First-principles data

Q: What does r2SCAN+rVV10 give for LaFeP [P4/nmm]?
A: The interband contribution to ε2 at 3 eV is 11 and the interband contribution to ε2 at 5 eV is 9.5.

Task: estimate the r2SCAN result for Hf5TaRu4 [P4/mmm].
Answer: interband contribution to ε2 at 3 eV 16 and interband contribution to ε2 at 5 eV 13

Task: estimate the r2SCAN result for C2 Ga2 Mo3 V1 [P3m1].
Answer: interband contribution to ε2 at 3 eV 19 and interband contribution to ε2 at 5 eV 9.9

Task: estimate the r2SCAN result for Hf2Zr3Zn3 [Immm].
Answer: interband contribution to ε2 at 3 eV 15 and interband contribution to ε2 at 5 eV 7.6

Q: What does r2SCAN give for Li6 O6 Pa1 [R-3m]?
A: The interband contribution to ε2 at 3 eV is 1.3 and the interband contribution to ε2 at 5 eV is 0.42.

Task: estimate the r2SCAN result for Cu1 La3 Zn3 [Imm2].
Answer: interband contribution to ε2 at 0.5 eV 91, interband contribution to ε2 at 0.75 eV 60, interband contribution to ε2 at 1 eV 52, interband contribution to ε2 at 1.25 eV 36, interband contribution to ε2 at 1.5 eV 29 and interband contribution to ε2 at 2 eV 15

Q: What does r2SCAN give for Ni3Au2In2 [R-3m]?
A: The interband contribution to ε2 at 3 eV is 12 and the interband contribution to ε2 at 5 eV is 7.4.

Task: estimate the r2SCAN result for Al1 Ge1 Li4 Pt2 [P-4m2].
Answer: interband contribution to ε2 at 0.5 eV 81, interband contribution to ε2 at 0.75 eV 54, interband contribution to ε2 at 1 eV 28, interband contribution to ε2 at 1.25 eV 16, interband contribution to ε2 at 1.5 eV 12 and interband contribution to ε2 at 2 eV 4.4

Task: estimate the r2SCAN+rVV10 result for Hf1 Se6 Ta2 [C2/m].
Answer: interband contribution to ε2 at 3 eV 3.1 and interband contribution to ε2 at 5 eV 9.2

Q: What does r2SCAN give for Sc3TiC2S2 [P3m1]?
A: The interband contribution to ε2 at 0.5 eV is 3.9, the interband contribution to ε2 at 0.75 eV is 6.8, the interband contribution to ε2 at 1 eV is 0.64, the interband contribution to ε2 at 1.25 eV is 3.5, the interband contribution to ε2 at 1.5 eV is 6.4 and the interband contribution to ε2 at 2 eV is 10.

Q: What does r2SCAN give for Ag1 Pd1 Te1 [P4/nmm]?
A: The interband contribution to ε2 at 3 eV is 13 and the interband contribution to ε2 at 5 eV is 8.2.

Q: What does r2SCAN give for Ag1 Sn1 Zn1 [I4/mmm]?
A: The interband contribution to ε2 at 0.5 eV is 55, the interband contribution to ε2 at 0.75 eV is 50, the interband contribution to ε2 at 1 eV is 54, the interband contribution to ε2 at 1.25 eV is 59, the interband contribution to ε2 at 1.5 eV is 31 and the interband contribution to ε2 at 2 eV is 21.

Q: What does r2SCAN give for NdZn [Pm-3m]?
A: The interband contribution to ε2 at 3 eV is 13 and the interband contribution to ε2 at 5 eV is 4.5.

Task: estimate the r2SCAN result for Au2 Mg3 Pt1 Sc3 [P-62m].
Answer: interband contribution to ε2 at 0.5 eV 78, interband contribution to ε2 at 0.75 eV 61, interband contribution to ε2 at 1 eV 26, interband contribution to ε2 at 1.25 eV 24, interband contribution to ε2 at 1.5 eV 24 and interband contribution to ε2 at 2 eV 12

Task: estimate the r2SCAN+rVV10 result for Nb1 Se6 Ti2 [C2/m].
Answer: interband contribution to ε2 at 0.5 eV 15, interband contribution to ε2 at 0.75 eV 11, interband contribution to ε2 at 1 eV 13, interband contribution to ε2 at 1.25 eV 16, interband contribution to ε2 at 1.5 eV 16 and interband contribution to ε2 at 2 eV 5.3

Task: estimate the r2SCAN result for Nb1 Pd2 Pt2 [C2/m].
Answer: interband contribution to ε2 at 3 eV 26 and interband contribution to ε2 at 5 eV 7.8

Task: estimate the r2SCAN result for La2 Mg1 Pd4 Si3 [P-4m2].
Answer: interband contribution to ε2 at 3 eV 6.7 and interband contribution to ε2 at 5 eV 6.3

Q: What does r2SCAN give for O6 Sb1 Y1 Yb2 [P21/c]?
A: The interband contribution to ε2 at 0.5 eV is 14, the interband contribution to ε2 at 0.75 eV is 11, the interband contribution to ε2 at 1 eV is 2.9, the interband contribution to ε2 at 1.25 eV is 0.30, the interband contribution to ε2 at 1.5 eV is 0.00 and the interband contribution to ε2 at 2 eV is 1.2.

Q: What does r2SCAN give for In1 Ru1 Sn1 [P4/nmm]?
A: The interband contribution to ε2 at 3 eV is 16 and the interband contribution to ε2 at 5 eV is 14.

Task: estimate the r2SCAN result for Ag1 Ca8 Ga2 [C2/m].
Answer: interband contribution to ε2 at 3 eV 5.2 and interband contribution to ε2 at 5 eV 3.0

Task: estimate the r2SCAN result for Ni1 Pd1 Y4 [C2/c].
Answer: interband contribution to ε2 at 0.5 eV 79, interband contribution to ε2 at 0.75 eV 48, interband contribution to ε2 at 1 eV 35, interband contribution to ε2 at 1.25 eV 23, interband contribution to ε2 at 1.5 eV 17 and interband contribution to ε2 at 2 eV 13

Task: estimate the r2SCAN result for YMgNi2In4 [Amm2].
Answer: interband contribution to ε2 at 3 eV 16 and interband contribution to ε2 at 5 eV 7.5

Task: estimate the r2SCAN result for Fe3 Hf5 [P4/mmm].
Answer: interband contribution to ε2 at 3 eV 18 and interband contribution to ε2 at 5 eV 9.9

Task: estimate the r2SCAN result for Pt4 Zn1 [I4/m].
Answer: interband contribution to ε2 at 3 eV 13 and interband contribution to ε2 at 5 eV 5.6

Q: What does r2SCAN give for Cu15 Rh2 Y2 [R-3m]?
A: The interband contribution to ε2 at 3 eV is 11 and the interband contribution to ε2 at 5 eV is 4.9.

Q: What does r2SCAN give for Nb3V8Sn [P3m1]?
A: The interband contribution to ε2 at 3 eV is 21 and the interband contribution to ε2 at 5 eV is 12.

Task: estimate the r2SCAN result for Mg1 Pt2 Zr2 [P4/mbm].
Answer: interband contribution to ε2 at 3 eV 15 and interband contribution to ε2 at 5 eV 8.4

Q: What does r2SCAN give for Ag1 Ca4 Pd2 Pt1 [R-3m]?
A: The interband contribution to ε2 at 3 eV is 5.0 and the interband contribution to ε2 at 5 eV is 3.7.

Task: estimate the r2SCAN+rVV10 result for Bi1 La4 S2 Se1 [P2/m].
Answer: interband contribution to ε2 at 0.5 eV 53, interband contribution to ε2 at 0.75 eV 30, interband contribution to ε2 at 1 eV 16, interband contribution to ε2 at 1.25 eV 8.2, interband contribution to ε2 at 1.5 eV 4.8 and interband contribution to ε2 at 2 eV 4.2

Q: What does r2SCAN give for H1 Np1 P1 Pt1 [P3m1]?
A: The interband contribution to ε2 at 0.5 eV is 21, the interband contribution to ε2 at 0.75 eV is 20, the interband contribution to ε2 at 1 eV is 15, the interband contribution to ε2 at 1.25 eV is 12, the interband contribution to ε2 at 1.5 eV is 11 and the interband contribution to ε2 at 2 eV is 11.

Q: What does r2SCAN give for omega-Nb?
A: The interband contribution to ε2 at 0.5 eV is 78, the interband contribution to ε2 at 0.75 eV is 53, the interband contribution to ε2 at 1 eV is 50, the interband contribution to ε2 at 1.25 eV is 55, the interband contribution to ε2 at 1.5 eV is 41 and the interband contribution to ε2 at 2 eV is 32.

Q: What does r2SCAN give for Au2 Pd1 Sn4 [R-3m]?
A: The interband contribution to ε2 at 0.5 eV is 75, the interband contribution to ε2 at 0.75 eV is 54, the interband contribution to ε2 at 1 eV is 57, the interband contribution to ε2 at 1.25 eV is 33, the interband contribution to ε2 at 1.5 eV is 26 and the interband contribution to ε2 at 2 eV is 24.